Calculated properties

Within r2SCAN, an O atom (bonded to 1 Ga and 2 Zn; 3.40 Å from the defect) at interstitial H (charge -1; as a hydroxyl; nearest metals Zn at 2.2 Å, Zn at 2.3 Å, Zn at 2.3 Å, Zn at 2.4 Å and Zn at 2.5 Å) in a-Ga-Zn-O (cation ratio Ga:Zn = 1:5) (remark: not checked against measurements; a learned potential made the glass; it may ionize in a larger cell; metals trap two of the electrons, and in HSE06 such forms are almost never as stable as charge +1; without the cell's charged background, about 0.2 eV higher per unit of positive charge; with the core hole its sign may differ) is found to have an initial-state oxygen 1s core-electron binding energy minus its mean value in the film without defects of -0.28 eV and an initial-state O 1s core-level binding energy shift relative to the same atom in the defect-free structure of -0.05 eV. An O atom (bonded to 3 Ga; 2.71 Å from the defect) at an O vacancy (charge 0; the missing O was bonded to 3 Ga; nearest metals Ga at 1.4 Å, Ga at 1.6 Å, Ga at 2.3 Å, Ga at 3.1 Å and Ga at 3.6 Å) in amorphous Ga2O3 was studied in r2SCAN (remark: not checked against measurements; a learned potential made the glass; with the core hole its sign may differ), where its initial-state oxygen 1s core-electron binding energy minus its mean value in the film without defects equals 0.60 eV and its initial-state O 1s core-level binding energy shift relative to the same atom in the defect-free structure equals 0.34 eV. Within r2SCAN, an O atom (bonded to 3 In and 1 Zn; 2.81 Å from the defect) at interstitial H (charge +1; as a hydroxyl; nearest metals Zn at 2.2 Å, In at 2.5 Å, Zn at 2.5 Å, In at 2.5 Å and In at 2.6 Å) in amorphous In-Ga-Zn oxide (In:Ga:Zn = 5:1:6) (remark: not checked against measurements; a learned potential made the glass; without the cell's charged background, about 0.2 eV higher per unit of positive charge; with the core hole its sign may differ) is found to have an initial-state oxygen 1s core-electron binding energy minus its mean value in the film without defects of -0.06 eV and an initial-state O 1s core-level binding energy shift relative to the same atom in the defect-free structure of -0.04 eV. An O atom (bonded to 3 Zn; 2.89 Å from the defect) at interstitial H (charge -1; as H on metal; nearest metals Zn at 1.6 Å, Zn at 1.7 Å, Zn at 2.9 Å, Zn at 3.1 Å and Ga at 3.2 Å) in a-Ga-Zn-O (cation ratio Ga:Zn = 1:2) was studied in r2SCAN (remark: not checked against measurements; a learned potential made the glass; usually not the lowest form at this charge; without the cell's charged background, about 0.2 eV higher per unit of positive charge; with the core hole its sign may differ), where its initial-state oxygen 1s core-electron binding energy minus its mean value in the film without defects equals -0.81 eV and its initial-state O 1s core-level binding energy shift relative to the same atom in the defect-free structure equals -0.22 eV. Within r2SCAN, an O atom (bonded to 3 In; 3.52 Å from the defect) at an O vacancy holding two H (charge +2; as one H on metal and a hydroxyl; the missing O was bonded to 3 In; nearest metals In at 2.0 Å, In at 2.1 Å, In at 2.3 Å, Zn at 3.4 Å and In at 3.6 Å) in a-In-Zn-O (cation ratio In:Zn = 5:1) (remark: not checked against measurements; a learned potential made the glass; without the cell's charged background, about 0.2 eV higher per unit of positive charge; with the core hole its sign may differ) is found to have an initial-state oxygen 1s core-electron binding energy minus its mean value in the film without defects of 0.09 eV and an initial-state O 1s core-level binding energy shift relative to the same atom in the defect-free structure of 0.14 eV. Within r2SCAN, an O atom (bonded to 3 Ga; 2.82 Å from the defect) at an O vacancy (charge +2; the missing O was bonded to 2 Ga and 1 Zn; nearest metals Ga at 2.0 Å, Ga at 2.4 Å, Zn at 2.9 Å, Ga at 3.0 Å and Zn at 3.7 Å) in a-Ga-Zn-O (cation ratio Ga:Zn = 2:1) (remark: not checked against measurements; a learned potential made the glass; includes a lasting rearrangement of the glass; without the cell's charged background, about 0.2 eV higher per unit of positive charge; with the core hole its sign may differ) is found to have an initial-state oxygen 1s core-electron binding energy minus its mean value in the film without defects of 0.99 eV and an initial-state O 1s core-level binding energy shift relative to the same atom in the defect-free structure of 0.62 eV. An O atom (bonded to 2 In and 1 Ga; 2.87 Å from the defect) at an O vacancy holding one H (charge +1; as H on metal; the missing O was bonded to 2 Ga and 1 Zn; nearest metals Ga at 1.8 Å, Zn at 1.9 Å, Ga at 2.8 Å, Ga at 3.2 Å and In at 3.5 Å) in amorphous In-Ga-Zn oxide (In:Ga:Zn = 10:1:1) was studied in r2SCAN (remark: not checked against measurements; a learned potential made the glass; without the cell's charged background, about 0.2 eV higher per unit of positive charge; with the core hole its sign may differ), where its initial-state oxygen 1s core-electron binding energy minus its mean value in the film without defects equals 0.34 eV and its initial-state O 1s core-level binding energy shift relative to the same atom in the defect-free structure equals -0.04 eV. Within r2SCAN, an O atom (neighbours Ga at 1.85 Å (which has 4 O), Ga at 1.86 Å (4 O), Zn at 2.00 Å (4 O); 3.36 Å from the defect) at an O vacancy (charge +2; the missing O was bonded to 2 Ga and 1 Zn; nearest metals Zn at 2.1 Å, Ga at 2.3 Å, Ga at 2.9 Å, Ga at 3.0 Å and Zn at 3.7 Å) in a-InGaZnO (In:Ga:Zn = 1:2:1) (remark: not checked against measurements; a learned potential made the glass; without the cell's charged background, about 0.2 eV higher per unit of positive charge; with the core hole its sign may differ) is found to have an initial-state oxygen 1s core-electron binding energy minus its mean value in the film without defects of 0.02 eV and an initial-state O 1s core-level binding energy shift relative to the same atom in the defect-free structure of -0.42 eV. An O atom (bonded to 1 Ga and 3 Zn; 3.59 Å from the defect) at interstitial H (charge -1; as a hydroxyl; nearest metals Zn at 2.6 Å, Ga at 2.7 Å, In at 2.7 Å, In at 2.7 Å and Zn at 3.1 Å) in a-InGaZnO (In:Ga:Zn = 2:1:1) was studied in r2SCAN (remark: not checked against measurements; a learned potential made the glass; it may ionize in a larger cell; metals trap two of the electrons, and in HSE06 such forms are almost never as stable as charge +1; without the cell's charged background, about 0.2 eV higher per unit of positive charge; with the core hole its sign may differ), where its initial-state oxygen 1s core-electron binding energy minus its mean value in the film without defects equals 0.14 eV and its initial-state O 1s core-level binding energy shift relative to the same atom in the defect-free structure equals -0.05 eV. An O atom (neighbours Zn at 1.90 Å (which has 4 O), Zn at 1.98 Å (4 O), Zn at 2.00 Å (4 O), In at 2.13 Å (5 O)) in a-In-Zn-O (cation ratio In:Zn = 1:1) (defect-free, quenched sample 7) was studied in r2SCAN (remark: not checked against measurements; a learned potential made the glass), where its initial-state oxygen 1s core-electron binding energy minus its mean value in the film without defects equals -0.09 eV. An O atom (bonded to 4 In; 3.84 Å from the defect) at interstitial H (charge -1; as a hydroxyl; nearest metals In at 2.5 Å, In at 2.6 Å, In at 2.8 Å, In at 2.9 Å and In at 3.0 Å) in amorphous In2O3 was studied in r2SCAN (remark: not checked against measurements; a learned potential made the glass; it may ionize in a larger cell; metals trap two of the electrons, and in HSE06 such forms are almost never as stable as charge +1; includes a lasting rearrangement of the glass; without the cell's charged background, about 0.2 eV higher per unit of positive charge; with the core hole its sign may differ), where its initial-state oxygen 1s core-electron binding energy minus its mean value in the film without defects equals 0.22 eV and its initial-state O 1s core-level binding energy shift relative to the same atom in the defect-free structure equals -0.03 eV. Within r2SCAN, an O atom (bonded to 2 In and 1 Zn; 3.94 Å from the defect) at an O vacancy (charge +2; the missing O was bonded to 3 Ga; nearest metals Ga at 1.6 Å, Ga at 2.1 Å, Ga at 2.7 Å, Ga at 2.7 Å and In at 3.2 Å) in amorphous InGaZnO4 (cooled at 3 K/ps) (remark: not checked against measurements; a learned potential made the glass; includes a lasting rearrangement of the glass; without the cell's charged background, about 0.2 eV higher per unit of positive charge; with the core hole its sign may differ) is found to have an initial-state oxygen 1s core-electron binding energy minus its mean value in the film without defects of -0.56 eV and an initial-state O 1s core-level binding energy shift relative to the same atom in the defect-free structure of -0.32 eV. Within r2SCAN, an O atom (bonded to 2 Ga and 1 Zn; 1.59 Å from the defect) at interstitial H (charge -1; as a hydroxyl; nearest metals Ga at 2.4 Å, Zn at 2.5 Å, Zn at 2.5 Å, Ga at 2.8 Å and Ga at 3.0 Å) in amorphous Ga-Zn oxide (Ga:Zn = 1:1) (remark: not checked against measurements; a learned potential made the glass; metals trap two of the electrons; without the cell's charged background, about 0.2 eV higher per unit of positive charge; with the core hole its sign may differ) is found to have an initial-state oxygen 1s core-electron binding energy minus its mean value in the film without defects of -0.01 eV and an initial-state O 1s core-level binding energy shift relative to the same atom in the defect-free structure of 0.29 eV. Within r2SCAN, an O atom (bonded to 1 In and 2 Ga; 3.66 Å from the defect) at interstitial H (charge -1; as a hydroxyl; nearest metals Ga at 2.2 Å, Ga at 2.4 Å, In at 2.7 Å, In at 3.0 Å and Ga at 3.2 Å) in a-In-Ga-O (cation ratio In:Ga = 1:5) (remark: not checked against measurements; a learned potential made the glass; metals trap two of the electrons, and in HSE06 such forms are almost never as stable as charge +1; includes a lasting rearrangement of the glass; without the cell's charged background, about 0.2 eV higher per unit of positive charge; with the core hole its sign may differ) is found to have an initial-state oxygen 1s core-electron binding energy minus its mean value in the film without defects of -0.37 eV and an initial-state O 1s core-level binding energy shift relative to the same atom in the defect-free structure of -0.15 eV. An O atom (bonded to 2 In and 1 Ga; to 2 In and 2 Ga without the defect; 2.15 Å from the defect) at an O vacancy (charge +2; the missing O was bonded to 1 In and 2 Ga; nearest metals In at 2.2 Å, Ga at 2.4 Å, Ga at 3.2 Å, In at 3.7 Å and Ga at 3.8 Å) in a-InGaZnO (In:Ga:Zn = 3:2:1) was studied in r2SCAN (remark: not checked against measurements; a learned potential made the glass; without the cell's charged background, about 0.2 eV higher per unit of positive charge; with the core hole its sign may differ), where its initial-state oxygen 1s core-electron binding energy minus its mean value in the film without defects equals 0.65 eV and its initial-state O 1s core-level binding energy shift relative to the same atom in the defect-free structure equals 0.40 eV. Within r2SCAN, an O atom (bonded to 3 In; 3.17 Å from the defect) at an O vacancy holding two H (charge +2; as one H on metal and a hydroxyl; the missing O was bonded to 2 In and 2 Zn; nearest metals Zn at 1.9 Å, In at 2.4 Å, Zn at 2.7 Å, In at 2.7 Å and Zn at 3.1 Å) in a-In-Zn-O (cation ratio In:Zn = 1:2) (remark: not checked against measurements; a learned potential made the glass; without the cell's charged background, about 0.2 eV higher per unit of positive charge; with the core hole its sign may differ) is found to have an initial-state oxygen 1s core-electron binding energy minus its mean value in the film without defects of -0.18 eV and an initial-state O 1s core-level binding energy shift relative to the same atom in the defect-free structure of -0.03 eV. An O atom (bonded to 2 Ga and 1 Zn; 3.68 Å from the defect) at interstitial H (charge +1; as a hydroxyl; nearest metals Ga at 2.3 Å, Zn at 2.3 Å, Ga at 2.4 Å, Ga at 2.5 Å and In at 2.8 Å) in amorphous In-Ga-Zn oxide (In:Ga:Zn = 1:4:1) was studied in r2SCAN (remark: not checked against measurements; a learned potential made the glass; without the cell's charged background, about 0.2 eV higher per unit of positive charge; with the core hole its sign may differ), where its initial-state oxygen 1s core-electron binding energy minus its mean value in the film without defects equals -0.16 eV and its initial-state O 1s core-level binding energy shift relative to the same atom in the defect-free structure equals 0.23 eV. Within r2SCAN, an O atom (neighbours Ga at 1.83 Å (which has 4 O), Ga at 1.88 Å (4 O), Zn at 2.03 Å (4 O)) in amorphous In-Ga-Zn oxide (In:Ga:Zn = 1:3:2) (defect-free, quenched sample 6) (remark: not checked against measurements; a learned potential made the glass) is found to have an initial-state oxygen 1s core-electron binding energy minus its mean value in the film without defects of 0.07 eV. An O atom (neighbours Zn at 1.96 Å (which has 4 O), In at 2.11 Å (5 O), In at 2.23 Å (6 O), In at 2.46 Å (5 O); 2.14 Å from the defect) at an O vacancy (charge +2; the missing O was bonded to 2 In and 1 Ga; nearest metals In at 1.7 Å, Ga at 2.1 Å, In at 2.5 Å, Ga at 2.8 Å and Zn at 3.0 Å) in amorphous In-Ga-Zn oxide (In:Ga:Zn = 2:3:1) was studied in r2SCAN (remark: not checked against measurements; a learned potential made the glass; includes a lasting rearrangement of the glass; without the cell's charged background, about 0.2 eV higher per unit of positive charge; with the core hole its sign may differ), where its initial-state oxygen 1s core-electron binding energy minus its mean value in the film without defects equals 1.03 eV and its initial-state O 1s core-level binding energy shift relative to the same atom in the defect-free structure equals 1.40 eV. An O atom (bonded to 3 In and 1 Zn; 2.82 Å from the defect) at interstitial H (charge -1; as a hydroxyl; nearest metals Zn at 2.1 Å, Zn at 2.4 Å, In at 2.7 Å, In at 2.8 Å and In at 2.9 Å) in a-In-Zn-O (cation ratio In:Zn = 2:1) was studied in r2SCAN (remark: not checked against measurements; a learned potential made the glass; it may ionize in a larger cell; metals trap two of the electrons, and in HSE06 such forms are almost never as stable as charge +1; without the cell's charged background, about 0.2 eV higher per unit of positive charge; with the core hole its sign may differ), where its initial-state oxygen 1s core-electron binding energy minus its mean value in the film without defects equals 0.02 eV and its initial-state O 1s core-level binding energy shift relative to the same atom in the defect-free structure equals -0.06 eV. Within r2SCAN, an O atom (bonded to 1 In and 3 Ga; 3.03 Å from the defect) at interstitial H (charge +1; as a hydroxyl; nearest metals Ga at 2.5 Å, In at 2.9 Å, In at 2.9 Å, Ga at 3.0 Å and Ga at 3.2 Å) in a-In-Ga-O (cation ratio In:Ga = 1:2) (remark: not checked against measurements; a learned potential made the glass; the structure isn't a minimum in HSE06; without the cell's charged background, about 0.2 eV higher per unit of positive charge; with the core hole its sign may differ) is found to have an initial-state oxygen 1s core-electron binding energy minus its mean value in the film without defects of 0.10 eV and an initial-state O 1s core-level binding energy shift relative to the same atom in the defect-free structure of 0.10 eV. Within r2SCAN, an O atom (bonded to 4 In; 3.89 Å from the defect) at an O vacancy (charge +2; the missing O was bonded to 3 In; nearest metals In at 2.2 Å, In at 2.5 Å, In at 3.1 Å, Ga at 3.5 Å and In at 3.5 Å) in amorphous In-Ga-Zn oxide (In:Ga:Zn = 3:1:1) (remark: not checked against measurements; a learned potential made the glass; without the cell's charged background, about 0.2 eV higher per unit of positive charge; with the core hole its sign may differ) is found to have an initial-state oxygen 1s core-electron binding energy minus its mean value in the film without defects of 0.18 eV and an initial-state O 1s core-level binding energy shift relative to the same atom in the defect-free structure of -0.11 eV. Within r2SCAN, an O atom (bonded to 2 Ga and 1 Zn; 3.59 Å from the defect) at interstitial H (charge -1; as H on metal; nearest metals Zn at 1.7 Å, Ga at 1.7 Å, Zn at 2.8 Å, Ga at 3.1 Å and Ga at 3.1 Å) in a-Ga-Zn-O (cation ratio Ga:Zn = 5:1) (remark: not checked against measurements; a learned potential made the glass; usually not the lowest form at this charge; without the cell's charged background, about 0.2 eV higher per unit of positive charge; with the core hole its sign may differ) is found to have an initial-state oxygen 1s core-electron binding energy minus its mean value in the film without defects of -0.50 eV and an initial-state O 1s core-level binding energy shift relative to the same atom in the defect-free structure of 0.01 eV. An O atom (bonded to 2 In and 2 Zn; to 2 In and 1 Zn without the defect; 3.06 Å from the defect) at an O vacancy holding one H (charge +1; as H on metal; the missing O was bonded to 1 In, 1 Ga and 1 Zn; nearest metals Ga at 1.7 Å, In at 2.3 Å, Zn at 2.4 Å, In at 3.3 Å and Zn at 3.3 Å) in a-InGaZnO (In:Ga:Zn = 2:1:2) was studied in r2SCAN (remark: not checked against measurements; a learned potential made the glass; without the cell's charged background, about 0.2 eV higher per unit of positive charge; with the core hole its sign may differ), where its initial-state oxygen 1s core-electron binding energy minus its mean value in the film without defects equals 0.05 eV and its initial-state O 1s core-level binding energy shift relative to the same atom in the defect-free structure equals 0.69 eV. Within r2SCAN, an O atom (bonded to 3 In and 1 Zn; 2.77 Å from the defect) at an O vacancy holding one H (charge +1; as H on metal; the missing O was bonded to 2 In, 1 Ga and 1 Zn; nearest metals Ga at 1.6 Å, Zn at 2.1 Å, In at 2.4 Å, In at 2.5 Å and Ga at 3.2 Å) in a-InGaZnO (In:Ga:Zn = 4:1:1) (remark: not checked against measurements; a learned potential made the glass; without the cell's charged background, about 0.2 eV higher per unit of positive charge; with the core hole its sign may differ) is found to have an initial-state oxygen 1s core-electron binding energy minus its mean value in the film without defects of -0.02 eV and an initial-state O 1s core-level binding energy shift relative to the same atom in the defect-free structure of 0.16 eV. An O atom (of a hydroxyl; neighbours Zn at 1.94 Å (which has 4 O), In at 2.06 Å (6 O); H at 0.999 Å; 1.0 Å from the defect) at interstitial H (charge +1; as a hydroxyl; nearest metals Zn at 2.3 Å, Zn at 2.5 Å, In at 2.6 Å, In at 2.9 Å and Zn at 2.9 Å) in a-In-Zn-O (cation ratio In:Zn = 1:3) was studied in r2SCAN (remark: not checked against measurements; a learned potential made the glass; includes a lasting rearrangement of the glass; without the cell's charged background, about 0.2 eV higher per unit of positive charge; with the core hole its sign may differ), where its initial-state oxygen 1s core-electron binding energy minus its mean value in the film without defects equals 0.08 eV and its initial-state O 1s core-level binding energy shift relative to the same atom in the defect-free structure equals 0.42 eV. Within r2SCAN, an O atom (bonded to 2 In and 1 Ga; 3.14 Å from the defect) at an O vacancy (charge 0; the missing O was bonded to 1 In, 1 Ga and 1 Zn; nearest metals Ga at 1.7 Å, Zn at 1.9 Å, In at 2.4 Å, Zn at 3.0 Å and Zn at 3.5 Å) in amorphous In-Ga-Zn oxide (In:Ga:Zn = 4:2:3) (remark: not checked against measurements; a learned potential made the glass; with the core hole its sign may differ) is found to have an initial-state oxygen 1s core-electron binding energy minus its mean value in the film without defects of 0.25 eV and an initial-state O 1s core-level binding energy shift relative to the same atom in the defect-free structure of 0.07 eV. Within r2SCAN, an O atom (bonded to 2 In and 2 Ga; 3.81 Å from the defect) at interstitial H (charge -1; as H on metal; nearest metals Ga at 1.6 Å, In at 2.0 Å, Ga at 2.7 Å, In at 2.7 Å and Ga at 3.3 Å) in amorphous In-Ga oxide (In:Ga = 1:1) (remark: not checked against measurements; a learned potential made the glass; usually not the lowest form at this charge; without the cell's charged background, about 0.2 eV higher per unit of positive charge; with the core hole its sign may differ) is found to have an initial-state oxygen 1s core-electron binding energy minus its mean value in the film without defects of 0.07 eV and an initial-state O 1s core-level binding energy shift relative to the same atom in the defect-free structure of -0.11 eV. An O atom (bonded to 3 In and 1 Zn; 3.12 Å from the defect) at interstitial H (charge -1; as H on metal; nearest metals Zn at 1.7 Å, In at 1.9 Å, Zn at 2.5 Å, Ga at 2.9 Å and In at 3.2 Å) in a-InGaZnO (In:Ga:Zn = 5:1:3) was studied in r2SCAN (remark: not checked against measurements; a learned potential made the glass; usually not the lowest form at this charge; without the cell's charged background, about 0.2 eV higher per unit of positive charge; with the core hole its sign may differ), where its initial-state oxygen 1s core-electron binding energy minus its mean value in the film without defects equals 0.22 eV and its initial-state O 1s core-level binding energy shift relative to the same atom in the defect-free structure equals -0.06 eV. An O atom (bonded to 3 In; to 4 In without the defect; 1.98 Å from the defect) at an O vacancy (charge +2; the missing O was bonded to 3 In and 1 Ga; nearest metals In at 2.0 Å, In at 2.0 Å, Ga at 2.2 Å, In at 2.6 Å and Ga at 3.7 Å) in a-In-Ga-O (cation ratio In:Ga = 3:1) was studied in r2SCAN (remark: not checked against measurements; a learned potential made the glass; without the cell's charged background, about 0.2 eV higher per unit of positive charge; with the core hole its sign may differ), where its initial-state oxygen 1s core-electron binding energy minus its mean value in the film without defects equals 0.13 eV and its initial-state O 1s core-level binding energy shift relative to the same atom in the defect-free structure equals -0.14 eV.